Calculated properties

Q: What does r²SCAN+DMFT at 600 K with a fixed double counting give for Fe₃Pd (Fm3̄m) (double counting: fixed, kelvin: 600)?
A: The percentage of magnetic-ion-derived states at the poorer edge of the DMFT gap Eg, reported as 0 if Eg is zero or set by a wide band is 0.00 %.

Task: estimate the r²SCAN+DMFT at 600 K with a fixed double counting result for MnFe6Co5 (Cmmm) (double counting: fixed, kelvin: 600).
Answer: percentage of magnetic-ion-derived states at the poorer edge of the DMFT gap Eg, reported as 0 if Eg is zero or set by a wide band 0.00 %

Task: estimate the r²SCAN+DMFT at 300 K with a fixed double counting result for Co₃Rh (P6̄m2) (double counting: fixed, kelvin: 300).
Answer: percentage of magnetic-ion-derived states at the poorer edge of the DMFT gap Eg, reported as 0 if Eg is zero or set by a wide band 0.00 %

Q: What does r²SCAN+DMFT at 600 K with a fixed double counting give for Fe₂Si (P3̄m1) (double counting: fixed, kelvin: 600)?
A: The percentage of magnetic-ion-derived states at the poorer edge of the DMFT gap Eg, reported as 0 if Eg is zero or set by a wide band is 0.00 %.

Q: What does r²SCAN+DMFT at 600 K with a fixed double counting give for AlFe₁₄V (Cmmm) (double counting: fixed, kelvin: 600)?
A: The percentage of magnetic-ion-derived states at the poorer edge of the DMFT gap Eg, reported as 0 if Eg is zero or set by a wide band is 0.00 %.

Q: What does r²SCAN+DMFT at 300 K with U = 5.8 eV and a fixed double counting give for Sr4V3O10 (I4/mmm) (u: 5.8, double counting: fixed, kelvin: 300)?
A: The percentage of magnetic-ion-derived states at the poorer edge of the DMFT gap Eg, reported as 0 if Eg is zero or set by a wide band is 0.00 %.

Task: estimate the r²SCAN+DMFT at 600 K with a fixed double counting result for NiRh14 (P42/mnm) (double counting: fixed, kelvin: 600).
Answer: percentage of magnetic-ion-derived states at the poorer edge of the DMFT gap Eg, reported as 0 if Eg is zero or set by a wide band 0.00 %

Q: What does r²SCAN+DMFT at 600 K with a fixed double counting give for AuBe5-type Ni₅Zr (double counting: fixed, kelvin: 600)?
A: The percentage of magnetic-ion-derived states at the poorer edge of the DMFT gap Eg, reported as 0 if Eg is zero or set by a wide band is 0.00 %.

Task: estimate the r²SCAN+DMFT at 600 K with a fixed double counting result for FeIr₂ (Immm) (double counting: fixed, kelvin: 600).
Answer: percentage of magnetic-ion-derived states at the poorer edge of the DMFT gap Eg, reported as 0 if Eg is zero or set by a wide band 0.00 %

Q: What does r²SCAN+DMFT at 600 K with a fixed double counting give for Co₁₃Ir₂ (P1̄) (double counting: fixed, kelvin: 600)?
A: The percentage of magnetic-ion-derived states at the poorer edge of the DMFT gap Eg, reported as 0 if Eg is zero or set by a wide band is 0.00 %.

Task: estimate the r²SCAN+DMFT at 600 K result for Ga₃Mg₂Mn (Cmcm) (double counting: following, kelvin: 600).
Answer: percentage of magnetic-ion-derived states at the poorer edge of the DMFT gap Eg, reported as 0 if Eg is zero or set by a wide band 0.00 %